DFT (PBEsol) predicts that In2GaAlO6 in R3 has a volume of 10.9 Å³ per atom.

DFT (PBEsol) gives K2AuAsCl6 in Fm-3m a volume of 26.2 Å³ per atom.

r²SCAN+D3(BJ)-ATM predicts that HfZrO4 in I-4m2 has a lowest optical phonon at the zone centre (negative if imaginary) of 130.8 cm⁻¹, a mean electronic relative permittivity of 3.998, a long-wavelength refractive index (mean over directions) of 1.999 and a birefringence (extraordinary less ordinary index) of -0.028.

DFT (PBEsol) predicts that Al3InSb4 in Pm-3m has a density of states within about 0.2 eV of the Fermi level of 0.572 states/eV per atom.

r²SCAN+D3(BJ) predicts that Ga6PAs5 in Cm ((001) plane strained biaxially by -1.5%) has a calculated smallest direct gap of 1.010 eV.

DFT (PBE) predicts that Au3PdSn4 in P2/m has a formation energy of -0.27 eV per atom.

MACE-MPA-0 (machine-learned potential) gives BaMnPBi in I4/mmm (-1.5% uniaxial strain along [001]) (remark: not the ground state) an energy relative to the unstrained cell of 1.289 meV/atom and a uniaxial stress, positive in tension of -1.026 GPa.

DFT (PBE) predicts that Au8In3Bi in P-6m2 (remark: doubtful) has a density of states within about 0.4 eV of the Fermi level of 0.344 states/eV per atom.